Simulation summary

a-SiO2 slab with 4.1 surface OH per nm², reaction O-H* + Ru(cymene)(chd) → O-Ru(cymene)(chd·H)* (Ru(cymene)(chd) = (1,3-cyclohexadiene)(p-cymene)ruthenium), supercell area of 1.45 nm² by r2SCAN+rVV10 (remark: one patch of a glass that a learned potential made; the slab has a lower form) -> interatomic distance across the newly formed H–C bond in the relaxed product 1.09 Å, interatomic distance across the newly formed Ru–O bond in the relaxed product 2.18 Å
a-TiO2 slab with 4.1 surface OH per nm², reaction O-H* + Ru(cymene)(chd) → O-Ru(cymene)(chd·H)* (Ru(cymene)(chd) = (1,3-cyclohexadiene)(p-cymene)ruthenium), supercell area of 1.46 nm² by r2SCAN+rVV10 (remark: one patch of a glass that a learned potential made) -> interatomic distance across the newly formed H–C bond in the relaxed product 1.09 Å, interatomic distance across the newly formed Ru–O bond in the relaxed product 2.04 Å
model native oxide of Cu: Cu2O(100), bridging OH coverage 5.6 per nm², reaction O-H* + Ru(tmm)(CO)3 → O-Ru(CO)3(tmm·H)* (Ru(tmm)(CO)3 = tricarbonyl(trimethylenemethane)ruthenium), supercell area of 1.43 nm² by r2SCAN+rVV10 -> interatomic distance across the newly formed H–C bond in the relaxed product 1.09 Å, interatomic distance across the newly formed Ru–O bond in the relaxed product 2.14 Å
stepped 4H-SiC(0001) surface with bilayer steps, H-terminated except at the reaction site, reaction PH2* → PH* + H* (decomposition of an adsorbed fragment; the group's H moves to a surface C atom that is two bonds from its site) at two neighbouring atoms of a step's edge (C-PH2 and bare C), surface supercell of 2.62 nm² by r2SCAN+rVV10 -> interatomic distance of the newly created H-C bond in the reaction product 1.10 Å
H/Si(100)-(2×1) at one H per dimer atom, reaction Si-H* + Mo(cht)(CO)3 → Si-Mo(CO)3(cht·H)* (Mo(cht)(CO)3 = tricarbonyl(cycloheptatriene)molybdenum), supercell area of 1.18 nm² by r2SCAN+rVV10 -> interatomic distance across the newly formed H–C bond in the relaxed product 1.16 Å, interatomic distance across the newly formed Mo–Si bond in the relaxed product 2.66 Å
amorphous Al2O3 with 7.2 OH per nm², carrying the product of Mo(cht)(CO)3 → Mo(cht)(CO)2* + CO, reaction Mo(cht)(CO)2* + H2 → MoH(CO)2(cht·H)*, 1.11 nm² cell by r2SCAN+rVV10 (remark: one patch of a glass that a learned potential made; the slab has a lower form) -> interatomic distance across the newly formed H–C bond in the relaxed product 1.24 Å, interatomic distance across the newly formed Mo–H bond in the relaxed product 1.71 Å
amorphous Si3N4 with 4.3 NH2 and 4.3 NH per nm², reaction N-H* + Ru(C6H6)(chd) → N-Ru(C6H6)(chd·H)* (Ru(C6H6)(chd) = (benzene)(1,3-cyclohexadiene)ruthenium), 1.16 nm² cell by r2SCAN+rVV10 (remark: its edge-sharing tetrahedra may be unusually reactive; one patch of a glass that a learned potential made; other bonds change too; the slab has a lower form) -> interatomic distance across the newly formed H–C bond in the relaxed product 1.17 Å, interatomic distance across the newly formed Ru–N bond in the relaxed product 1.99 Å
AlN(0001) with 3/4 ML NH2 and 1/4 ML NH3 on the top-layer Al atoms, reaction N-H* + Ru(chd)(CO)3 → N-Ru(CO)3(chd·H)* (with further changes of bonds; Ru(chd)(CO)3 = tricarbonyl(1,3-cyclohexadiene)ruthenium), supercell area of 1.00 nm² by r2SCAN+rVV10 (remark: includes a surface proton's move; other bonds change too; the polar slab has an unscreened field) -> interatomic distance across the newly formed H–C bond in the relaxed product 1.09 Å, interatomic distance across the newly formed Ru–N bond in the relaxed product 2.31 Å